antifluorite Li2Se (Fm-3m) by r2SCAN → B_0 35 GPa
BiCrTiO6 (P42nm) by r2SCAN+U → B_0 198 GPa
CuFe2V3O12 (P-1) by r2SCAN+U → B_0 78 GPa
CrAl10 (Fd-3m) by r2SCAN → B_0 90 GPa